DFT results

compound & space group & system & functional & remark & ²⁹Si a_iso [MHz] & anisotropic ²⁹Si hyperfine constant b (A∥ = a + 2b) [MHz] \\
\hline
diamond cubic Si & Fd-3m & Al on Si's site next to interstitial Cr, charge +1, spin 2, about Cs symmetry, nucleus: Si with 4 Si at 2.33 to 2.42 Å and 1 Cr at 2.53 Å, 2.53 Å from the atom with the most spin, mean of 2 alike & r²SCAN on HSE06 geometries & the isotropic part lacks core polarization & 7.57 & 1.07 \\
4H-SiC & P63mc, No. 186 & O_C-P_Si, 4H polytype, charge +2, spin 1/2, on the hexagonal site of C and the quasi-cubic site of Si, about Cs symmetry, nucleus: Si with 4 C at 1.87 to 1.92 Å, 3.09 Å from the atom with the most spin, mean of 2 alike & PBEsol on HSE06 geometries & the isotropic part lacks core polarization & -14.0 & -1.04 \\